Calculated properties

With r2SCAN+rVV10, we obtain for tetragonal lithium lanthanum tin antimonide (LiLaSnSb) (No. 129) a magnetic moment of 0.00 μB/atom.

With DFT-r2SCAN, we obtain for cubic Dy-Cu-Al compound Dy6Cu16Al7 (No. 225) (remark: 4f moments left out) a magnetic moment of 0.00 μB/atom.

With DFT-PBE, we obtain for orthorhombic YAsTe (No. 63) a magnetic moment of 0.00 μB/atom.

Calculations on BiTeI (P3m1) with r2SCAN+rVV10 yield a magnetic moment of 0.00 μB/atom.